First-principles data

DFT (r2SCAN) predicts that an O atom (bonded to 1 In, 1 Ga and 1 Zn; 3.67 Å from the defect) at interstitial H (charge +1; as a hydroxyl; nearest metals In at 2.6 Å, In at 2.6 Å, In at 2.9 Å, Ga at 3.1 Å and In at 3.1 Å) in amorphous InGaZnO4 of low density (5.24 g/cm³) (remark: such values missed their lab check; a learned potential made the glass) has a C_Q(¹⁷O) of 4.34 MHz and a η (EFG) of 0.40.